Q: What does DFT (r2SCAN) give for Zr3Pd4Si4 (space group Immm, no. 71)?
A: The r2SCAN resistivity of a square wire of width 8 nm at 300 K, including any spin-orbit correction is 80.4 uOhm cm, the electron transport relaxation time τtr at 300 K (Drude model, r2SCAN, incl. any SOC correction) is 32.7 fs, the phonon-limited resistivity at 77 K from the Ziman formula (r2SCAN, including any spin-orbit correction) is 6.60 uOhm cm, the r²SCAN intraband plasma frequency with spin-orbit coupling correction, if any is 1.78 eV, the temperature coefficient of the phonon-limited resistivity at 300 K is 0.374 % per K and the resistivity along the most resistive direction divided by that along the least resistive (r²SCAN, any spin-orbit correction included) is 2.69.

Q: What does DFT (r2SCAN) give for the InSbTe3(11-20) surface (space group R3m, no. 160)?
A: The surface energy σ is 0.28 J m-2.